Simulation summary

* unsupported ultrathin film of alpha-phase Ga2O3 (corundum, R-3c) consisting of 6 cation layers parallel to (0001), indexed on a 5.0 × 5.0 × 13.4 Å cell, with 2 H2O taken up on each face per 22 Å² cell: r2SCAN+rVV10 (remark: not checked against measurements) energy relative to the bulk β (C2/m) phase and free H2O at 0 K -75.7 meV per cation, energy of the crystal that it was cut from relative to the bulk β (C2/m) phase -1.3 meV per cation